First-principles data

the bcc molybdenum (110) junction containing 12.5 chlorine atoms per square nanometre at the interface (bottom-up layer sequence, 0° between close-packed rows) was studied in PBEsol (remark: the same calculation in r2SCAN missed its lab check; an idealized interface; a small or negative work is unsure), where its work of separation W_sep at the weakest plane equals 0.01 J/m2.

Within RPBE, Sb-doped Cu Σ5 (310)[001] symmetric tilt grain boundary (fcc) (one solute per 0.81 nm² of boundary area) (remark: only its sign in r2SCAN was checked against measurements) is found to have a change in Griffith work of interfacial separation per solute atom (Rice-Wang, negative if embrittling), solute at the energetically preferred site on either fracture surface of -1.03 eV.

Within r2SCAN+rVV10, polar orthorhombic (Pca2_1) ZrO2, Si on 6.25% of cation sites, uncompensated O vacancies on 3.12% of O sites (cell and ions relaxed to zero stress, single Zr30Si2O62 SQS cell) is found to have a density (ρ) of 5.862 g/cm^3 and an effective polar optical phonon frequency of 304 cm-1.

The band of the O-H stretch of OH bonded to two Hf (the 3rd highest in wavenumber of 3 such; one mode per cell) on amorphous HfO2 with 6.7 OH per nm² (1.2 nm² cell) was studied in rev-vdW-DF2 (remark: such values missed their lab check in r2SCAN+rVV10; one small patch, and a learned potential made the glass), where its harmonic frequency equals 3627 cm-1.

A Ga atom (neighbours O at 1.84, 1.87 and 1.94 Å; H at 1.61 Å; nearest metal Ga at 2.96 Å; 1.61 Å from the defect) at an O vacancy holding one H (charge +1; as H on metal; the missing O was bonded to 1 In and 2 Ga; nearest metals Ga at 1.7 Å, In at 2.0 Å, Ga at 2.8 Å, Ga at 2.9 Å and Ga at 3.3 Å) in a-InGaZnO (In:Ga:Zn = 2:3:1) was studied in HSE06 on r2SCAN geometries (remark: such values missed their lab check; a learned potential made the glass; the sign means little, as η is near 1), where its C_Q(⁷¹Ga) equals -15.0 MHz and its electric field gradient asymmetry parameter equals 0.97.

Within DD-PBE0 on HSE06 geometries, a pair made of an O interstitial and an O interstitial in beta-gallium oxide [C2/m] (charge +1, spin 1/2, about C1 symmetry, nucleus: Ga with 6 O at 1.91 to 2.04 Å, 2.02 Å from the atom with the most spin) (remark: this charge is never the stable one; the isotropic part lacks core polarization) is found to have an isotropic hf interaction constant a of ⁶⁹Ga of -30.8 MHz and a Ga-69 dipolar hyperfine constant A_dip (A∥ = A_iso + 2A_dip) of 1.59 MHz.

Within CCSD(T)//ωB97X-D3(BJ), the gas-phase dissociative ionization e⁻ + InH2(OSiMe3) → InH2⁺ + OSiMe3 + 2 e⁻ (remark: not checked against measurements) is found to have a 0 K thermochemical limit for the reaction of 10.95 eV.

Sc- and P-codoped o-Hf0.5Zr0.5O2 (Pca2₁), Sc at 3.12% and P at 3.12% of the cation sublattice (cell and ions relaxed to zero stress, single Hf15Zr15ScPO64 SQS cell) was studied in r2SCAN (remark: not checked against measurements), where its bulk modulus (Voigt–Reuss–Hill average) equals 196 GPa and its G_VRH equals 99 GPa.

Within HSE06 on r2SCAN geometries, a Zn atom (bonded to 5 O; to 4 O without the defect; 3.39 Å from the defect) at an O vacancy (charge +2; the missing O was bonded to 3 In and 1 Zn; nearest metals In at 2.4 Å, In at 2.6 Å, Zn at 2.6 Å, In at 2.7 Å and In at 3.3 Å) in a-InGaZnO (In:Ga:Zn = 4:1:1) (remark: such values missed their lab check; a learned potential made the glass) is found to have a ⁶⁷Zn NQCC (C_Q) of -18.3 MHz.

Within r2SCAN, one impact of a neutral 25 eV Ar atom on bare Si0.5Ge0.5(100), with buckled dimers (p(2×2)) (incident along the normal, aimed at a point 0.1 Å from the middle of the widest gap between the top atoms, on a line that passes 0.51 Å from Ge 2.9 Å below the top and 1.52 Å from Ge 4.3 Å below the top, slab at 0 K, at the moment of the greatest force on the projectile) (remark: not checked against measurements; one trajectory, not a mean) is found to have an E_pot relative to the resting slab plus the isolated projectile of 15.56 eV.

A pair made of a F-for-O substitution and F at an interstitial site in IGZO (InGaZnO4) [P2/m] (Ga/Zn row ordering, +1 charge state, spin-1/2, at the oxygen site with 2 Ga and 2 Zn neighbors at 1.99 Å on average, near-C1 symmetry) was studied in DD-PBE0 on HSE06 geometries, where its combined contribution of all fluorine atoms to the net spin magnetisation equals 0.02 electrons, its combined contribution of all gallium atoms to the net spin magnetisation equals -0.01 electrons, its combined contribution of all indium atoms to the net spin magnetisation equals 0.00 electrons, its combined contribution of all oxygen atoms to the net spin magnetisation equals 0.99 electrons and its combined contribution of all zinc atoms to the net spin magnetisation equals 0.01 electrons.

A Ge-for-La substitution in hexagonal lanthanum oxide [P-3m1] (global-minimum configuration found for each charge state) was studied in HSE06 (remark: not checked against measurements), where its (-1/-3) charge transition level above the VBM at -1.5% hydrostatic volume change equals 4.603 eV, its (-1/-3) charge transition level above the VBM at +1.5% hydrostatic volume change equals 4.486 eV, its (-1/-3) charge transition level above the VBM at -2% biaxial strain in the (001) plane equals 4.819 eV, its (-1/-3) charge transition level above the VBM at +2% biaxial strain in the (001) plane equals 4.159 eV, its (-1/-3) charge transition level above the VBM at -1% strain under uniaxial stress along [100], most favorable defect orientation equals 4.526 eV and its (-1/-3) charge transition level above the VBM at +1% strain under uniaxial stress along [100], most favorable defect orientation equals 4.501 eV.

Within HSE06 on r2SCAN geometries, a Zn atom (bonded to 4 O at 1.89 to 2.01 Å) in amorphous Ga-Zn mixed oxide with a molar Ga-to-Zn ratio of 1:1 (melt-quench model no. 2, without defects) (remark: such values missed their lab check; a learned potential made the glass) is found to have a ⁶⁷Zn NQCC (C_Q) of 17.5 MHz.

the gas-phase reaction NbOCl3 → NbOCl2 + Cl was studied in a collision-limit estimate on ωB97M-V//PBE0-D3(BJ) (remark: not checked against measurements), where its upper-bound log10 k(p→∞) at 200 °C, with k in s⁻¹ equals -29.6, its upper-bound log10 k(p→∞) at 300 °C, with k in s⁻¹ equals -21.4 and its upper-bound log10 k(p→∞) at 400 °C, with k in s⁻¹ equals -15.6.

Within transition-state theory on rev-vdW-DF2//r2SCAN+rVV10, the reaction O-H* + BuCCH → O-(BuCCH·H)* (BuCCH = 1-hexyne) on amorphous SiO2 with 4.1 OH per nm² (1.45 nm² cell, gas at 10 Pa) (remark: this method missed its lab check on sticking probabilities; one patch of a glass that a learned potential made; the slab has a lower form) is found to have an Ea(from adsorbed state, 250 °C) in the Arrhenius rate law of 1.25 eV, a log10 of the rate constant from the adsorbed state in s⁻¹ at 250 °C of -0.5, a base-10 logarithm of the reverse rate coefficient in s⁻¹ at 250 °C of -6.2 and a log10 of the reactive sticking coefficient at 250 °C of -10.2.

aqueous-phase [Ni(C2H3N)(H2O)5]2+ (octahedral, triplet, ligand bound by 1 N; ligand, in any protonation state: acetonitrile) was studied in B3LYP-D4/C-PCM with 12 explicit outer waters, where its mean coordination bond length ⟨Ni–N_lig⟩ equals 2.053 angstrom, its average nickel–water bond length equals 2.095 angstrom, its hydrogen-bond number NHB (donor: solute, acceptor: outer waters) equals 9 and its number of solute–outer water hydrogen bonds with the solute as acceptor equals 1.